Crystal	Space group	Case	experiment	Functional	Remark	Formation energy [eV/atom]
MgAl2PbO6	P-3m1	-	-	LAK	doubtful: it includes the strain energy of another functional's geometry	-2.39
TiCu3	Pm-3m	-	-	SCAN	doubtful: the cell isn't fully relaxed	0.08
SrFeAl2	P21/m	-	-	DFT (PBEsol)	-	-0.10
InGa3Al4P8	R3m	-	-	HSE06 hybrid DFT	-	-0.58
MgAg2GeSe4	I-42m	-	-	PET-MAD-S 1.6 (machine-learned potential)	-	-0.53
Hf4MgN2Te	P-6m2	-	-	SevenNet-0 (machine-learned potential)	-	-1.04
wurtzite MgS	P63mc	input structure: wurtzite (B4)	MgS (Fm-3m): formation enthalpy -346 kJ/mol (298.15 K)	DFT-LDA	doubtful: it includes the strain energy of another functional's geometry	-1.52
Ta2MoSe4Te2	P3m1	-	-	r2SCAN meta-GGA	doubtful: it includes the strain energy of another functional's geometry	-0.71